Computed values

With HSE06 on r2SCAN geometries, we obtain for an O atom (bonded to 3 Ga; 2.67 Å from the defect) at an O vacancy holding one H (charge -1; as H on metal; the missing O was bonded to 3 Ga; nearest metals Ga at 1.7 Å, Ga at 1.9 Å, Ga at 2.2 Å, Ga at 2.7 Å and Ga at 3.2 Å) in Ga$_2$O$_3$ in the amorphous phase (remark: such values missed their lab check; a learned potential made the glass; metals trap two of the electrons, and in HSE06 such forms are almost never as stable as charge +1) a ¹⁷O NMR quadrupolar coupling parameter C_Q of 4.08 MHz. With rev-vdW-DF2, we obtain for CH$_3$CH$_2$CHCH$_2$ on the Si-terminated PtSi(011) surface (axes b < a < c) a ΔZPVE on adsorption of 0.04 eV, a net Bader charge of the adsorbate of -1.11 e, a work-function difference between the surface with and without the adsorbate, one adsorbate per 1.58 nm² of -0.39 eV and a highest harmonic vibrational frequency of the adsorbate of 3004 cm⁻¹. Calculations on the gas-phase reaction MoO3 → MoO2 + O with PBE0-D3(BJ) yield a r(Mo-O), leaving ligand, reactant geometry of 1.690 Å, a cumulative Wiberg-Mayer bond order of the leaving ligand to the remaining fragment of 1.75, a compliance-based force constant of the bond that breaks of 792 N/m, a q$_{Bader}$(leaving ligand) in the reactant of -0.84 e and an electronic dissociation energy to unrelaxed fragments of 566 kJ mol⁻¹. With r2SCAN-D4//PBE0-D3(BJ), we obtain for the gas-phase reaction GaMe2(OSiH3) → GaMe2 + OSiH3 (remark: not checked against measurements) an enthalpy of bond dissociation at 298 K of 456.6 kJ mol⁻¹. With r2SCAN meta-GGA, we obtain for the bcc W(110) / 11 atomic planes of N-terminated rock-salt TiN(111) / bcc W(110) junction (listed from the bottom up, matched at 10:9:10 surface cells, strained by up to 1.3%, close-packed rows parallel) (remark: this method missed its lab check; an idealized interface) a W$_{adh}$ (TiN/upper W) of 4.41 J/m². With r2SCAN+rVV10, we obtain for the reaction Si-O + HF → Si-F + H-O of one molecule with one Si-O bond in Si$_4$O$_5$N$_2$ glass (site selected as typical, Si–O distance 1.62 Å, first shell of 4 O for the attacked Si and 2 Si for the leaving O, Si–O–Si = 131°) (remark: not checked against measurements; a learned potential made the glass) an E(pre-reaction complex) − E(empty glass) − E(free molecule) of -0.50 eV. With r2SCAN+rVV10, we obtain for wurtzite Al$_{0.67}$Sc$_{0.33}$N with Be on 2.08% of the cation sites and O on 2.08% of the anion sites (cell and ions relaxed to zero stress, single Al$_{31}$Sc$_{16}$BeN$_{47}$O SQS cell) an average Born dynamical charge of Al transverse to the c axis of 2.63 e, an average cc component of the Born effective charge tensor of Al of 2.76 e, an average Born dynamical charge of Sc transverse to the c axis of 3.01 e, an average cc component of the Born effective charge tensor of Sc of 3.27 e, an average Born dynamical charge of Be transverse to the c axis of 1.74 e and an average cc component of the Born effective charge tensor of Be of 1.89 e. With PW6B95-D3(BJ)//ωB97X-D3(BJ), we obtain for the gas-phase abstraction SiH2I2 + Cl → SiHI2 + HCl (remark: the same calculation in ωB97M-V missed its lab check on activation energies; a lower saddle may exist) a Δ‡H at 298 K (doublet PES, referenced to separated reactants) of -11.6 kJ mol⁻¹. Calculations on the gas-phase reaction Al(tBu)Cl2 → AlHCl2 + Me2C=CH2 with PBE0-D3(BJ) (remark: the same calculation in ωB97M-V missed its lab check) yield a one-step activation enthalpy at 298 K of 141.5 kJ mol⁻¹ and a ΔS^‡ for one step at 298 K, 1 bar of -25 J/(mol K). Calculations on H + CrO$_2$Cl$_2$ → HCl + CrO$_2$Cl (abstraction, gas phase) with ωB97X-D3(BJ) yield a Cr Hirshfeld charge (first product) of 0.77 e, a r_H–Cl (new bond in product 2) of 1.28 Å and a H–Cl Mayer bond order in the second product (new bond) of 0.99. Calculations on gaseous Mo(C2H4)(CO)2 (name: dicarbonyl(ethylene)molybdenum) with B2GP-PLYP-D3(BJ)//ωB97X-D3(BJ) (remark: not checked against measurements; a ground state's spin is unsure) yield a first adiabatic ionization energy of 7.41 eV. With rev-vdW-DF2//r2SCAN+rVV10, we obtain for HBr-dosed m-HfO$_2$(-111), initially clean, at an uptake of 6.9 HBr nm⁻² (lateral cell area of 1.31 nm²) (remark: a rebuilt layer, which a real surface needn't reach) an E$_{vac}$(modified) − E$_{vac}$(unmodified), each relative to the potential deep in the slab of 1.06 eV.